Simulation summary

BaHOBr (space group P63mc), on the lattice of SrHOBr; MACE-MPA-0 (machine-learned potential); elastic modulus C44 8.19 GPa; isotropic Poisson ratio (VRH) 0.411; aggregate compressional wave velocity VP 3.726 km s⁻¹; aggregate shear-wave velocity VS 1.447 km s⁻¹; Debye temperature ΘD from the average sound velocity 177.6 K
Be4ZnTe5 (space group I-4m2); PBEsol; aggregate shear-wave velocity VS 2.614 km s⁻¹; Debye temperature ΘD from the average sound velocity 302.5 K
Co2Sn3 (space group #194); r2SCAN; ΔEf 0.1 eV/atom
ordered Sn2Te2.5S0.5 (space group #12); BEEF-vdW; density of states within about 0.2 eV of the Fermi energy 0.246 states/eV per atom
Sb2AsS2 (space group #12), +2.25% (001) biaxial strain; HSE06+D3; maximum distance from S to its first-shell neighbors 2.708 angstrom; relative change in the (001) interplanar spacing -1.407 %
WRh2Al (space group #123), +2% (100) biaxial strain; LDA; theoretical band-gap energy 0.0 eV
Sr2Fe2OSe2F2 (space group #139), without spin polarization; PBEsol; lattice parameter a 3.931 angstrom; c lattice constant 17.61 angstrom; density 6.088 g/cm^3; average nearest-neighbor distance ⟨dNN⟩ 2.298 angstrom
SrCaPb2Te4 (space group Imma), Imma order with 46% unlike pairs; HSE06; ΔE vs. P2/m order 0.079 meV per atom
CaTlO3 (space group #221); r2SCAN; ΔEf -1.3 eV/atom
Y4Sb3S (space group Pmm2), +1.5% biaxial strain in the (100) plane, other dimensions held; MACE-MPA-0 (machine-learned potential); total energy per atom referenced to zero strain 5.280 meV per atom; direction-averaged in-plane stress σip (positive for tension) 1.890 GPa
tetragonal TiIr, uniaxial strain ε = +1.6% along [110]; HSEsol; theoretical band-gap energy 0.0 eV; vs experimental value: unstrained TiIr (phase not stated): band gap 0 eV (a metal, no gap)
Ca3CdO4 (space group Pmmm); PBEsol; median optical excitation energy 7.836 eV
HfPd8 (space group #139); r2SCAN; ΔEf -0.5 eV/atom
ordered NbW0.5Mo0.5 (space group #225); SevenNet-l3i5 (machine-learned potential) (remark: without LO-TO splitting); highest Γ-point phonon frequency 167 cm⁻¹
RaN2 (space group #15), -1.5% (010) biaxial strain; r2SCAN; maximum distance from Ra to its first-shell neighbors 3.141 angstrom; relative change in the (010) interplanar spacing 1.556 %
SrNbPO2 (space group #123); PBEsol; ΔEf -2.0 eV/atom